Simulation summary

We ran B2GP-PLYP-D3(BJ)//ωB97X-D3(BJ) on the gas-phase dissociative electron attachment e⁻ + TiCp(OH)3 → TiCp(OH)2⁻ + OH (remark: not checked against measurements; a ground state's spin is unsure) and found that its thermochemical reaction threshold ΔE(0 K) is 4.20 eV.
We ran r2SCAN-D4//ωB97X-D3(BJ) on the SiI + O⁻ channel of DEA to gaseous SiOI (remark: not checked against measurements) and found that its thermochemical reaction threshold ΔE(0 K) is 4.34 eV.
When the electron-induced heterolytic cleavage NbCl3 → NbCl2⁺ + Cl⁻ in the gas phase is calculated with ωB97M-V//ωB97X-D3(BJ) (remark: not checked against measurements), the thermochemical reaction threshold ΔE(0 K) is 8.76 eV.
We ran PBE0-D3(BJ)//ωB97X-D3(BJ) on the gas-phase ion-pair formation e⁻ + GeFI2 → GeI2⁺ + F⁻ + e⁻ (remark: not checked against measurements) and found that its thermochemical reaction threshold ΔE(0 K) is 9.04 eV.
When the gas-phase dissociative electron attachment e⁻ + Ni(NMe2) → Ni⁻ + NMe2 is calculated with PBE0-D3(BJ)//ωB97X-D3(BJ) (remark: not checked against measurements; the double hybrid and the other functionals disagree), the thermochemical reaction threshold ΔE(0 K) is 1.08 eV.
When the gas-phase ion-pair formation e⁻ + SiHMe(OEt)2 → SiHMe(OEt)⁺ + OEt⁻ + e⁻ is calculated with B2GP-PLYP-D3(BJ)//ωB97X-D3(BJ) (remark: not checked against measurements), the thermochemical reaction threshold ΔE(0 K) is 9.76 eV.
When the gas-phase dissociative electron attachment e⁻ + C6F12O → i-C3F7⁻ + CF3CF2CO (parent molecule: perfluoro(2-methyl-3-pentanone)) is calculated with B2GP-PLYP-D3(BJ)//ωB97X-D3(BJ) (remark: not checked against measurements), the thermochemical reaction threshold ΔE(0 K) is 0.63 eV.
We ran r2SCAN-D4//ωB97X-D3(BJ) on the gas-phase reaction e + CH2FCH2 → C2H3F + H⁺ + 2e (parent molecule: 2-fluoroethyl radical) (remark: not checked against measurements) and found that its thermochemical reaction threshold ΔE(0 K) is 15.15 eV.